r2SCAN+D3(BJ)-ATM gives RuAsO4 in I41md a density of states within about 0.4 eV of the Fermi level of 0.367 states/eV per atom.
rVV10 gives a free-standing 2D crystal of monoclinic Hf3TiS4Se4 in Cm (2 layers) an ionization potential of 5.82 eV.
BEEF-vdW predicts that a gallium substitutional on platinum in cubic lithium hexahydridoplatinate(IV) in Fm-3m (1 in 8) (remark: doubtful: it includes the strain energy of another functional's geometry) has a substitution energy of 4.66 eV.
HISS gives the (110) facet of monoclinic Pd4AuSn in C2/m (14.2 Å film) a density of states within about 0.2 eV of the Fermi level of 0.286 states/eV per atom.
HSE predicts that the (110) surface of PtCu2Al in F-43m (6.3 Å film) (remark: doubtful) has a density of states within about 0.2 eV of the Fermi level of 0.356 states/eV per atom.
HSE gives a (100)-oriented slab of Fr2SnI4 (about 12 Å thick (on the ordered crystal's own axes), with Cl for the outermost I) a theoretical band gap of 2.20 eV.
vdW-DF3-opt2 gives the (101) facet of tetragonal La3Zn2 in I4/mmm (11.0 Å film) a surface energy of 1.08 J/m².
MACE-MPA-0 (machine-learned potential) predicts that orthorhombic Hf3Mo2Pd in Cmmm has a volume of 18.3 Å³ per atom.
PET-OMat-S (machine-learned potential) predicts that ZrNbCGe in P-3m1 has a volume of 15.5 Å³ per atom.
PBEsol+DMFT predicts that the (10-10) facet of hexagonal Ti2Cu3Si in P63/mmc (4.2 Å film) has a largest lasting moment of a d shell in the paramagnet of 0.737 μB, a largest instantaneous moment of a d shell of 1.781 μB and a mass enhancement of the quasiparticles of 1.528.
rVV10 predicts that a neutral hydrogen vacancy defect in tetragonal antiperovskite Li2HOCl (40-atom cell, from the pure elements) has a defect formation energy of 2.77 eV.
r²SCAN gives the (100) facet of tetragonal MgLaAgSi2 in I-4m2 (4.2 Å film) a surface energy of 1.16 J/m².